β-Ga2O3 (C2/m), N on O's site next to S on O's site, charge -1, on the O site with 4 Ga at 1.87 to 2.07 Å and the O site with 3 Ga at 1.84 to 1.94 Å, atom: Ga with 4 O at 1.96 to 2.08 Å, 1 N at 1.99 Å and 1 S at 2.31 Å, 2.0 Å from the defect by HSE06 ΔSCF on r2SCAN geometries (remark: such values missed their lab check, which had only other elements) → Ga 2p XPS chemical shift vs. the equivalent site in the defect-free crystal -0.85 eV, ΔEB(Ga 2p) relative to the perfect-crystal Ga site average -0.90 eV
bare (1̄11) surface of monoclinic HfO₂, F atom (in F3S; bonded to S, and to Hf of the surface; F-S 1.86 Å, F-surface Hf 2.26 Å) of reacted SF4 (split into F3S (on Hf and O) and F (on Hf)), coverage 0.76 per nm² by r2SCAN on r2SCAN+rVV10 geometries (remark: other products may be lower) → ground-state QTAIM charge of F -0.66 e, Bader atomic charge q(F) in the core-hole final state, hole charge counted 0.01 e, increase in the adsorbate's Bader electron population with the core hole (an overestimate of the charge transfer) 0.26
a-In–Ga–Zn–O with cation ratio In:Ga:Zn = 2:3:1, O atom (of those within 4 Å) whose 1s level changes most at an O vacancy holding one H (charge +1) by LAK ΔSCF on r2SCAN geometries (remark: not checked against measurements; a learned potential made the glass; some sites include a lasting rearrangement of the glass) → 1σ spread of the O 1s core-level binding-energy shift over 24 sites 0.36 eV
RuO₄(ads) → RuO₃(ads) + O(ads) on RuAl(100) (Al termination, H precoverage 16.7 nm⁻²), 1.07 nm² cell by optB88-vdW//rev-vdW-DF2 (remark: the same calculation in rev-vdW-DF2 missed its lab check on clean surfaces' barriers; the surface itself rearranges; the layer rearranges into a higher form than its reference, and a lower one may exist; the saddle has no imaginary mode on a rigid slab) → forward barrier Ea,fwd, referenced to the adsorbed reactant 0.85 eV
reactant complex of the gas-phase ligand exchange Cu(dmap)2 + SiH3N(CH3)2 → Cu(N(CH3)2)(dmap) + SiH3OCH(CH2N(CH3)2)(CH3), doublet; dmap: 1-dimethylamino-2-propoxide by PBE0-D3(BJ)//ωB97X-D3(BJ) (remark: not checked against measurements) → enthalpy relative to the separated reactants at 298 K -24.1 kJ mol⁻¹
bare Ag(111) surface, ordered monolayer of the alkyne C20H38 (R-C≡CH → RCC* + ½ H2, R = octadecyl), 4.63 molecules per nm², 1 per cell by optB88-vdW on rev-vdW-DF2 geometries (remark: not checked against measurements) → reaction energy per molecule relative to the uncoated surface and gas-phase molecules (negative = favorable) -2.16 eV
Mo(CH₂CHCH₂)₄* → Mo(CH₂CHCH₂)₃(CH₂CHCH)* + H* on Mo(110) already carrying 2.9 × 10¹⁴ CH₂CHCH₂/cm², 1.75 nm² cell by harmonic transition-state theory on rev-vdW-DF2 (remark: this method missed its lab check on clean surfaces' barriers; the layer rearranges into a higher form than its reference, and a lower one may exist; the search may have missed a lower arrangement of the layer; a lower path may have been missed; may be too fast, as any rise to the separated fragments isn't counted) → log10(kf/s⁻¹) at 200 °C 7.4, log10(kf/s⁻¹) at 300 °C 8.4, log10(kf/s⁻¹) at 400 °C 9.2
H₂* dissociation to 2 H* on Ru(101̄5) + 2.4 Me-amd/nm², 1.69 nm² cell, Me-amd: N,N'-dimethylacetamidinate by rev-vdW-DF2 (remark: this method missed its lab check on clean surfaces' barriers) → activation barrier for the back reaction starting from separately adsorbed products 1.03 eV
ZrSi₂ (#63), germanium on the zirconium site, rich limits set by the pure elements or spontaneous vacancies, ignoring other compounds by optB86b-vdW on r2SCAN geometries (remark: not checked against measurements) → solution energy of Ge under Zr-rich conditions, relative to bulk Ge 4.23 eV, solution energy of Ge under Si-rich conditions, relative to bulk Ge 2.22 eV
3C-SiC, copper on the silicon site, 3C polytype, charge 0, spin 3/2, about Td symmetry, nucleus: Si with 4 C at 1.86 to 1.89 Å, 3.09 Å from the atom with the most spin, mean of 12 alike by HSE06 (remark: the isotropic part lacks core polarization) → ²⁹Si isotropic hyperfine coupling constant 4.72 MHz, anisotropic ²⁹Si hyperfine constant b (A∥ = a + 2b) -0.46 MHz
substitutional S at the N dangling-bond site (two Si back-bonds) close to the interface of Si₂N₂O and Si(001), 0.4 Å into the amorphous Si2N2O from interface 1 by HSE06 (remark: one site in one model; the defect moves or rebonds away from this site) → total spin magnetic moment (q = +2) 0.00 Bohr magnetons, distance from the S atom to its nearest bonded neighbor, Si, in the +2 charge state 2.011 Å, net atomic charge on the S atom from IAO population analysis, charge state +2 -0.23 e
orthorhombic-phase (100) Hf₀.₅Zr₀.₅O₂ on top of a-SiO₂, Hf atom (bonded to 6 O at 1.94 to 2.54 Å and 1 H at 2.10 Å; bonded to the added H; 1.3 Å into the orthorhombic Hf0.5Zr0.5O2 from the interface) at an O vacancy with added H (charge -1; 0.3 Å into the amorphous SiO2 from the interface) in a stack by HSE06 ΔSCF (remark: atoms' shifts narrowly missed their lab check; one small model of the interface; the alloy is an ordered stand-in; atoms move off their sites; the frozen core made Hf's shifts 21% too large in test molecules) → ΔBE Hf 4f vs. the mean reference line in pristine orthorhombic Hf₀.₅Zr₀.₅O₂ -0.75 eV
reaction of the NH₂O⁻ anion with Si(GeH₃)₃–GeH₃ (model compound for SiGe) that cleaves the Si–Ge linkage in water, 3 further explicit waters, etchant at 1 mol/L, associative path by ωB97M-V/C-PCM//B3LYP-D4 (remark: this method missed its lab check) → relative Gibbs energy of the pre-reactive complex (25 °C, separated reactants as zero) 38.3 kJ mol⁻¹, ΔG of TS1 for Si-O bond formation at 25 °C with respect to the separate reactants 30.6 kJ mol⁻¹, Gibbs free energy of the first intermediate (adduct) relative to the separated reactants at 25 °C 0.7 kJ mol⁻¹, second-intermediate free energy referenced to the free reactants (bond broken, entering group bonded to the centre, 25 °C) 31.2 kJ mol⁻¹, relative Gibbs energy of the third transition state (hydrogen transfer, 25 °C, separated reactants = 0) 60.6 kJ mol⁻¹, Gibbs free energy of the product complex relative to the separated reactants at 25 °C -53.0 kJ mol⁻¹
Zr (#194), in shear on (10-10) along [-12-10], other stresses relaxed by r2SCAN (remark: not checked against measurements) → engineering shear strain at peak shear stress 8.8 %
fluorinated bixbyite-type In₂O₃(111) with 3.4 F atoms/nm² in bridge sites, C atom (in CHO2; bonded to H and 2 O) of reacted HCOOH (split into CHO2 (on In) and H (on O)), coverage 0.56 per nm² by r2SCAN on r2SCAN+rVV10 geometries (remark: other products may be lower; less sure, as electrons probably drifted into a level that the hole pulls down) → Bader atomic charge q(C) in the core-hole final state, hole charge counted 0.50 e, increase in the adsorbate's Bader electron population with the core hole (an overestimate of the charge transfer) 0.31
the reaction Ti(CH3)Cl3* → TiCl3* + CH3* on Al-terminated Al3Ti(110) precovered with 10.7 C per nm², 1.4 nm² cell by harmonic transition-state theory on RPBE//rev-vdW-DF2 (remark: the layer has a lower arrangement that the search missed; the surface itself rearranges; counts from the reactant's rearranged layer; the top may be too high, as its layer is in a higher form than the reactant's; may include a further rebuilding of the surface; any barrier to entering the layer is left out) → log10 of the reactive sticking coefficient at 300 °C, neglecting site blocking by the layer 0.0
bilayer CaI₂ at 0° twist with the stacking sequence AbC AbC, sites lettered from the bottom, anions in capitals by rev-vdW-DF2 with spin-orbit coupling (remark: not checked against measurements) → VBM at Γ relative to the vacuum level above -6.425 eV, layer-resolved VBM weight (layer 1, numbered bottom to top) 50 %, layer-resolved VBM weight (layer 2, numbered bottom to top) 50 %, E_CBM(M) − E_vac (top side) -3.085 eV, CBM weight on layer 1 from the bottom 50 %, CBM weight on layer 2 from the bottom 50 %
alpha-GaN, tin–manganese complex (Sn_Ga–Mn_Ga), charge +1, spin 2, about C1 symmetry, nucleus: Ga with 4 N at 1.94 to 1.95 Å, 3.18 Å from the atom with the most spin by r2SCAN on HSE06 geometries (remark: the isotropic part lacks core polarization; in a test radical the isotropic part was over 25% off the all-electron value) → A_iso(⁶⁹Ga) 19.9 MHz, anisotropic part (A∥ − a_iso)/2 of the ⁶⁹Ga hyperfine interaction 1.32 MHz
polar orthorhombic (Pca21) ZrO2 with Si on 3.12% of the cation sites and Ce on 3.12% of the cation sites, stress-free, one quasi-random Zr30SiCeO64 cell, uniform polarization reversal with oxygen crossing the cation planes, through Pbcm by r2SCAN+rVV10 → mean anion displacement relative to the cations 0.769 Å, effective charge of an anion over its travel -2.03 e
gas-phase reaction NbF5(NH3) → NbF5 + NH3 by a collision-limit estimate on ωB97M-V//PBE0-D3(BJ) (remark: not checked against measurements) → log10 of an upper bound on the high-pressure rate constant in s⁻¹ at 200 °C 4.3, log10 of an upper bound on the high-pressure rate constant in s⁻¹ at 300 °C 6.5, log10 of an upper bound on the high-pressure rate constant in s⁻¹ at 400 °C 8.0
GeO2 on Ge(001), O atom (bonded to 2 Ge at 1.72 to 1.73 Å with an angle of 158°; 3.6 Å from the defect's centre; 2.9 Å into the amorphous GeO2 from the interface) at a Ge dangling bond (backed by two Ge and one O) with added F (charge 0; 0.1 Å into the Ge from the interface) in a stack by r2SCAN ΔSCF on HSE06 geometries (remark: atoms' shifts narrowly missed their lab check; one small model of the interface) → O 1s BE shift vs. the same atom without the defect -0.13 eV
a-SiO₂ (normal density, bond-switching model), one HF molecule, at one cell's bottleneck, in a ring of 7 Si and 7 O atoms, centred 2.45 Å from the nearest atom of the undisturbed glass, closest contact H to O 1.62 Å, at the transition state by r2SCAN+rVV10 (remark: the glass is a bond-switching model) → maximum guest harmonic frequency in the frozen-host approximation 3530 1/cm, 2nd highest harmonic frequency of the guest (host atoms fixed) 890 1/cm, ω_harm of the guest (3rd highest mode, fixed host) 490 1/cm, rigid-host harmonic frequency ω of guest mode 4 (in descending order of frequency) 270 1/cm, rigid-host harmonic frequency ω of guest mode 5 (in descending order of frequency) 170 1/cm
the gas-phase protolysis Nb(CH3O)Cl4 + CH3OH → Nb(CH3O)2Cl3 + HCl by ωB97M-V//ωB97X-D3(BJ) (remark: this method missed its lab check on transition metals' reaction enthalpies) → ΔrH(298 K) -30.8 kJ mol⁻¹, reaction free energy ΔG at 100 °C and 1 bar -20.6 kJ mol⁻¹, reaction free energy ΔG at 200 °C and 1 bar -17.6 kJ mol⁻¹, reaction free energy ΔG at 300 °C and 1 bar -14.8 kJ mol⁻¹, reaction free energy ΔG at 400 °C and 1 bar -11.9 kJ mol⁻¹
theta-Al₂O₃ (#12), hydrogen–hafnium complex (Hᵢ–Hf_Al), charge -1, spin 1/2, on the Al site with 6 O at a mean 1.93 Å, about Cs symmetry, nucleus: H with 2 Al at 1.77 Å and 1 Hf at 1.96 Å, part of the defect, 1.96 Å from the atom with the most spin by HSE06 → A_iso(¹H) -24.5 MHz, electron–nuclear dipolar coupling A_dip of ¹H (A∥ = A_iso + 2A_dip) 7.83 MHz, integrated spin magnetization in the atom's Voronoi volume 0.107 electrons, atomic s spin population ρs (PAW sphere) -0.006 electrons, p contribution to the site's PAW-sphere spin magnetisation 0.003 electrons
MgAl₂O₄ with an amorphous structure, one H2O molecule, at one cell's bottleneck, centred 1.09 Å from the nearest atom of the undisturbed glass, closest contact H to O 1.47 Å, at the transition state by r2SCAN+rVV10 (remark: a learned potential made the glass; bonds of the glass change; for the intact gas, which may also react with the glass; the gas reacts beyond the saddle) → maximum guest harmonic frequency in the frozen-host approximation 3230 1/cm, 2nd highest harmonic frequency of the guest (host atoms fixed) 2880 1/cm, ω_harm of the guest (3rd highest mode, fixed host) 1670 1/cm, rigid-host harmonic frequency ω of guest mode 4 (in descending order of frequency) 1120 1/cm, rigid-host harmonic frequency ω of guest mode 5 (in descending order of frequency) 970 1/cm, rigid-host harmonic frequency ω of guest mode 6 (in descending order of frequency) 650 1/cm
As vacancy decorated with 2 H near the interface of Al₂O₃ on an As-terminated In₀.₅Ga₀.₅As(001) substrate, 1.1 Å into the In0.5Ga0.5As from interface 1, the upper As-terminated (001) face of In0.5Ga0.5As against Al2O3 by HISS (remark: one site in one model; the passivant doesn't stay bonded at the defect; its depth differs with its charge; not checked against measurements) → E_bind(2 H) referenced to free atoms, positive for binding, q = +3 for both initial and final states 3.63 eV, E_bind(2 H) referenced to free atoms, positive for binding, q = +2 for both initial and final states 3.76 eV
wurtzite ZnO (P63mc), Cu on Zn's site next to a vacancy of O, charge 0, spin 1/2, about Cs symmetry, nucleus: O with 4 Zn at 1.97 to 2.01 Å, 3.12 Å from the atom with the most spin by PBEsol on HSE06 geometries (remark: this charge is never the stable one; not a gapped ground state in this method; the sign means little, as η is near 1) → CQ(¹⁷O) -0.86 MHz
interstitial H near the interface of HfO2 on Ge(001), 0.2 Å into the amorphous HfO2 from interface 1, the upper (001) face of Ge against HfO2, bonded to 1 O at charge +1, bonded to 1 O at charge -1 by HISS (remark: one site in one model; includes a wider rearrangement of the stack; the H stays a proton, with its electrons on the stack's own atoms; its depth differs with its charge; the same calculation in HSE06 missed its lab check) → effective electron correlation energy, U_eff, of the defect in charge state 0 -0.53 eV
O-site F in amorphous In-Ga mixed oxide ([In]:[Ga] = 1:5), mean over sites by r2SCAN (remark: a learned potential made the glass; not checked against measurements) → Fermi level, counted upwards from the conduction band minimum, at which the ion takes two electrons and parts into a neutral O vacancy and a distant ion (charge +1) 0.57 eV
rhombohedral Bi₂Se₃, chromium on the bismuth site by r2SCAN+rVV10 with HSE06 band edges (remark: a further charge may be stable; this method missed its lab check) → single stable charge state of the dopant 0.00 e
m-ZrO₂(1̄11) (hydroxylated, 4.5 bridging OH per nm²), ordered monolayer of the silanetriol C6H8O3Si (O-H* + R-Si(OH)3 → O-Si(OH)2R* + H2O, R = phenyl), 4.51 molecules per nm², 2 per cell by r2SCAN+rVV10 on rev-vdW-DF2 geometries (remark: not checked against measurements; the silanes aren't cross-linked; includes a rearrangement of the surface) → reaction energy per molecule relative to the uncoated surface and gas-phase molecules (negative = favorable) -1.42 eV
V_Ga near the interface of pseudomorphic Al₀.₅Ga₀.₅N on GaN(0001), 1.6 Å into the GaN from interface 2, the N face, (000-1), of GaN against Al0.5Ga0.5N, at a site bonded to 4 N by TASK (remark: one site in one model; the defect moves or rebonds away from this site; not converged with the cell's size; the same calculation in HSE06 missed its lab check) → +3/0 trap level above the GaN valence band edge 0.12 eV